Calculations on Na at the Σ3 (111)[1-10] symmetric tilt grain boundary in fcc Cu (one solute atom per 0.66 nm²) with DFT-PBEsol (remark: only its sign in r2SCAN was checked against measurements) yield a Rice-Wang change in work of separation per solute atom, solute left in its as-cleaved position (negative if embrittling) of -2.05 eV.